Simulation summary

| Compound | Space group | Theory | Result |
|---|---|---|---|
| monoclinic C₆H₄Cl₂CuN₂ | P2₁/c | r2SCAN+rVV10 | B0 15 GPa |
| orthorhombic Ge1 Pd2 | Pnma | r²SCAN | unscreened Drude plasma energy 4.53 eV; minimum unscreened plasma energy over polarizations 3.85 eV; lowest plasmon excitation energy 16.20 eV; solar-weighted absorptance of an optically thick sample 43 %; VLT (10 nm film) 22 %; spectral width of the indefinite-permittivity range 0.00 eV |
| orthorhombic Ge2 Ir1 Zn1 | Cmcm | r²SCAN | heat of formation -0.19 eV per atom |
| tetragonal Cu1 Eu1 P2 Pd1 | I4̄m2 | r²SCAN | bare plasma frequency ωpl 3.79 eV; rms band velocity at the Fermi level 4.97 ×10⁵ m/s; product of resistivity and mean free path 18.7 ×10⁻¹⁶ Ω m²; minimum plasma frequency 3.72 eV; maximum plasma energy ħω_p 3.91 eV; ρ × λ (best axis) 17.4 ×10⁻¹⁶ Ω m² |
| monoclinic Cl1 Fe1 O7 Te3 | P2₁/c | r2SCAN+U+rVV10 | B0 40 GPa |
| orthorhombic sodium tetraiodoaluminate | Pnma | r2SCAN+rVV10 shifted to the HSE06 gap | lowest photon energy with direct absorption coefficient α_dir ≥ 1 μm⁻¹ 4.59 eV; calculated E_onset − Eg 0.10 eV; lowest photon energy with direct absorption coefficient α_dir ≥ 10 μm⁻¹ 5.04 eV; α at 589 nm (direct transitions only) 0.00 per μm; theoretical maximum power conversion efficiency of a 0.5 μm thick solar cell from direct absorption 0.0 % |
| cubic mercury sulfide | I4̄3m | r2SCAN+rVV10 | C11 50.2 GPa; C12 45.1 GPa; C44 14.7 GPa |
| C12H16AuNS | P-1 | r2SCAN+rVV10 | magnitude of the S quadrupole coupling constant 30.0 MHz; S NQR frequency ν_NQR (highest line) 15.8 MHz |
| monoclinic Ru1 Ta5 | C2/m | r²SCAN | B0 225 GPa |
| monoclinic chromium antimonate | P2₁/c | HSE | calculated Eg 3.66 eV |
| orthorhombic Br2 Na5 S4 Sb1 | Amm2 | r2SCAN+rVV10 | energy above the convex hull 37 meV/atom; cohesive energy (E_coh) 3.17 eV per atom; crystallographic density Dx 2.73 g/cm³; spin-orbit-corrected formation energy per atom -1.189 eV per atom |
| tetragonal Al1 Si7 Ti4 | I4̄m2 | r²SCAN | mean atoms-in-molecules (AIM) charge on Ti 1.23 e; mean atoms-in-molecules (AIM) charge on Al 1.28 e; mean atoms-in-molecules (AIM) charge on Si -0.88 e |
| hexagonal Ce5 Sn3 | P6₃/mcm | r²SCAN | shortest Ce–Sn distance 3.22 angstrom; distance between nearest cerium atoms 3.30 angstrom |
| orthorhombic Ba2 Ge1 Zn5 | Cmcm | r²SCAN | heat of formation -0.28 eV per atom |
| TiNi4Rh | F-43m | r²SCAN | density of states at the Fermi level 0.89 per eV per atom |
| tetragonal Ga1 Mn1 Pt6 | P4/mmm | r²SCAN | Js 0.47 T; spin polarization of the density of states at the Fermi level 19 % |